Simulation summary

* K₃RbI₄ in Cmmm, No. 65: PBEsol isotropic aggregate VS 1.331 km/s, Debye temperature derived from elastic moduli 124.8 K
* Al₃B₂NAs₄ in R3m, No. 160, fixed Ga₃B₂NAs₄ cell: PBEsol DOS within ~0.2 eV of EF 0.108 states/eV per atom
* sodium hafnate in C2/c, No. 15: SevenNet-l3i5 (machine-learned potential) (remark: without LO-TO splitting) highest Γ-point phonon frequency 703 cm-1
* InGa5Al2O12 in P1: LDA (remark: doubtful) reciprocal of the direction-averaged inverse hole effective mass 2.657 m0
* kesterite-type copper zinc tin selenide, +1% (100) biaxial strain, out-of-plane dimension fixed: PET-OMat-S (machine-learned potential) frequency of the lowest Γ-point optical mode (negative values denote imaginary frequencies) 59.45 cm-1
* D019 WCo₃ in P6₃/mmc, No. 194, ε_biax = +1.5% in the (101̄0) plane: optB88-vdW net magnetization 0.23 μ_B/atom
* B-type Sc2O3 in C2/m, +1.5% uniaxial strain along [001], other dimensions held: HISS computed VBM–CBM gap 6.04 eV; vs observed: unstrained Sc2O3 (Ia-3): band gap = 6.0 eV (approximate)
* HgZn3S3Se in R3m: PET-OMAD-S (machine-learned potential) (remark: without LO-TO splitting) highest Γ-point phonon frequency 331 cm-1
* CaHgCl₂ in R3̄m, No. 166, [0001]–[112̄0] shear strain: +3.38%: r²SCAN elastic strain energy 0.241 meV/atom, σ_shear 0.068 GPa
* BaSnS₂ in Pm, No. 6: PBEsol on HSE06 bands + SOC direction-averaged μe at 300 K 90.67 cm²/(V s), one-third of the trace of the hole mobility tensor at 300 K 72.05 cm²/(V s)
* Sb₃GaN₂As₂ in Cmm2, No. 35, fixed In₃GaN₂As₂ cell: HSE06 computed VBM–CBM gap 0.00 eV
* BaVF₆ in R3̄m, No. 166: AM05 frequency of the lowest Γ-point optical mode (negative values denote imaginary frequencies) -61.35 cm-1
* NbFe₂ in I4/mmm, No. 139: PET-OMat-S (machine-learned potential) frequency of the lowest Γ-point optical mode (negative values denote imaginary frequencies) 179.8 cm-1
* orthorhombic perovskite strontium zirconium oxide in Pnma, No. 62, [010]–[100] shear strain: +6.75%: PET-MAD-S 1.6 (machine-learned potential) elastic strain energy 17.90 meV/atom, σ_shear 6.082 GPa
* In₂GaPAs₂ in Imm2, No. 44: PET-OMAD-S (machine-learned potential) E_f -0.23 eV per atom
* KTlO₂ in P3̄m1, No. 164: PBEsol cell volume per atom 15.8 Å³ per atom